At the DFT (PBE) level, GeSiW (space group Cm) shows a density of states within about 0.4 eV of the Fermi energy of 0.215 states/eV per atom. According to DFT (PBEsol), NiSiTi (space group P4/nmm) has a density of states within about 0.4 eV of the Fermi energy of 0.642 states/eV per atom. At the DFT (PBEsol) level, the point defect Ge_Al (next to 8 Al and 4 Cu) in Al3Cu2 (space group I4/mmm) (substituted fraction x = 1/15) shows a density of states within about 0.4 eV of the Fermi energy of 0.324 states/eV per atom. According to DFT (PBEsol), the point defect Ge_Si (next to 2 Ni) in Hf3Ni2Si3 (space group Cmcm) (with 8.33% germanium) has a density of states within about 0.4 eV of the Fermi energy of 0.480 states/eV per atom.